First-principles data

We ran r2SCAN meta-GGA on hexagonal CdSe (space group P6_3mc, #186) (B4 structure, fully relaxed (pure) shear in the (0001)[2-1-10] system) and found that its deformation energy (1.4% strain in shear) is 0.2 meV/atom, its deformation energy (3.5% strain in shear) is 1.4 meV/atom, its deformation energy (7% strain in shear) is 5.6 meV/atom, its deformation energy (10.5% strain in shear) is 12.5 meV/atom, its deformation energy (14% strain in shear) is 21.9 meV/atom and its deformation energy (17.5% strain in shear) is 33.4 meV/atom.

When a shorted capacitor of polar (Pca21) Hf0.5Zr0.5O2 (001) between Ti-ended TiN(111) electrodes (8 cation planes thick, ordered alloy, rock-salt TiN strained to fit the film, single domain, polarization counted from cubic fluorite, with Al in place of all the outermost cations and 1/2 O removed for each outermost cation at its top interface, polarized away from the top interface) is calculated with RPBE on r2SCAN+rVV10 geometries (remark: not checked against measurements; the film became distorted at an interface; the reference film became distorted at an interface), the Δ(E_CBM − EF) at the top interface relative to the stoichiometric termination is 0.58 eV.

When interstitial O next to a vacancy of Al in Al6Re (space group Cmcm) (vacancy on the 8f Al site, in a hole beside the vacant site) is calculated with r2SCAN + defect scattering theory (remark: not checked against measurements; only the initial slope, as a whole at.% may add far less), the isotropic average of the dilute-limit defect resistivity per at.% is 75.8 μΩ cm per at.%, the a-axis residual resistivity per atomic percent in the dilute limit is 114 μΩ cm per at.%, the b-axis residual resistivity per atomic percent in the dilute limit is 57.5 μΩ cm per at.% and the dilute-limit defect resistivity per at.% for current along c is 55.9 μΩ cm per at.%.

When Be diffusion via vacancies in tetragonal AlN2Ti (space group I4_1/amd, #141) (ordered alloy, substitutional on the N site, paired with a N vacancy) is calculated with PBEsol on r2SCAN geometries (remark: not checked against measurements; activation energies built on it missed their lab check), the migration energy along [010] is 2.10 eV, the Em (3D), upper bound is 2.13 eV and the highest saddle-point energy for solute jumps, relative to the most stable solute–vacancy pair is 1.38 eV.

When the gas-phase dissociative ionization e⁻ + SiH2(NMe2) → SiH2 + NMe2⁺ (rearranged) + 2 e⁻ is calculated with CCSD(T)//ωB97X-D3(BJ) (remark: not checked against measurements), the 0 K thermochemical threshold energy is 8.71 eV.

We ran r2SCAN meta-GGA on In:CdS in the wurtzite (P6₃mc) phase at [In] = 1.2×10²¹ cm⁻³ (6.25% of the Cd sites) (periodic dopant array, charge state q = 0, cell fixed to the undoped r2SCAN+rVV10 lattice, no SOC) (remark: the same calculation in HSE06 missed its lab check) and found that its increase in the optical gap ΔEg,opt (undoped host, rigid bands, equal electron density) is 1.576 eV, its Drude effective mass of the dopant-free host with as many conduction electrons, modelled with rigid bands is 0.508 m0 and its unscreened plasma energy of the undoped host in the rigid-band approximation at the same electron concentration is 1.84 eV.

When NH2/NH3-terminated GaN(0001) (3:1, one ligand on every top Ga) after HF adsorption at 3.8 nm⁻² (simulation cell with a 1.05 nm² cross-section parallel to the surface) is calculated with HSE06//r2SCAN+rVV10 (remark: the polar slab has an unscreened field), the shift of the vacuum level from the unmodified surface, relative to the potential deep in the slab is 0.28 eV.

We ran r2SCAN+rVV10//rev-vdW-DF2 on SeOF2 as a crystalline solid (molecular crystal, space group Pca21, 4 formula units per primitive cell) (remark: the same calculation in rev-vdW-DF2 missed its lab check on differences between like compounds; melting and decomposition are ignored; the crystal's bond lengths may be wrong, to judge by measurements) and found that its log10(p_vap/Pa) at -50 °C is -2.5, its log10(p_vap/Pa) at 0 °C is 0.6, its log10(p_vap/Pa) at 25 °C is 1.7, its log10(p_vap/Pa) at 50 °C is 2.7 and its equilibrium sublimation temperature at p = 1 Torr is 307 K.

When the elementary step Si2H6_ad → 2 SiH3_ad on Ir(111) with a Cl precoverage of 7.8 × 10¹⁴ atoms/cm² (1.03 nm² of surface per periodic cell) is calculated with r2SCAN+rVV10//rev-vdW-DF2 (remark: not checked against measurements; the layer rearranges into a higher form than its reference, and a lower one may exist; a pose with a barely broken bond is lower; an adsorbed state may be short-lived; it may split as it lands; a bond is so stretched that an adsorbate may be little more than its pieces; the search may have missed a lower arrangement of the layer), the reaction energy at infinite separation of the adsorbed species is -2.62 eV.

We ran r2SCAN meta-GGA on the V_C–S complex in hexagonal CW (space group P-6m2, #187) (S coordination: 6 W + 8 C) and found that its S LVM energy (lowest of 3 modes, fixed host) is 60 meV, its second-lowest of the three local vibrational mode energies of S (host atoms fixed) is 60 meV and its highest S vibrational frequency ħω in the rigid-lattice approximation is 63 meV.

When GeTe (space group R3m) (polar rhombohedral structure, in compression along [2-1-10], other stresses relaxed) is calculated with RPBE, the compressive Cauchy stress at a compressive strain of 0.8% is 0.48 GPa, the compressive Cauchy stress at a compressive strain of 2% is 1.07 GPa, the compressive Cauchy stress at a compressive strain of 4% is 2.04 GPa, the compressive Cauchy stress at a compressive strain of 6% is 2.70 GPa, the compressive Cauchy stress at a compressive strain of 6.5% is 2.83 GPa and the compressive Cauchy stress at a compressive strain of 7% is 2.97 GPa.

When adsorbed SiFI on Si/Ti-terminated Ti5Si3(0001) is calculated with rev-vdW-DF2 (remark: the program warned about an electronic state), the d(F_ads–Ti_surf), shortest is 2.13 Å, the d(Si_ads–Ti_surf), shortest is 2.42 Å, the d(I_ads–Ti_surf), shortest is 2.88 Å, the d_F–Si of the adsorbed species is 1.76 Å and the d_Si–I of the adsorbed species is 2.60 Å.